Computed values

| formula | method | shortest adsorbate-to-substrate C–Al bond distance [Å] | shortest adsorbate-to-substrate C–Zr bond distance [Å] | adsorbate C–H bond length [Å] | d_max(C-C) within the adsorbate [Å] |
|---|---|---|---|---|---|
| CH3CCH on the Al-terminated (110) surface of D0₂₃ ZrAl3 | rev-vdW-DF2 | 2.06 | 2.44 | 1.10 | 1.52 |